[r2SCAN] La2PtGa in P2_1/m, (100)-oriented surface, 11.4 Å film: computed band gap = 0.0 eV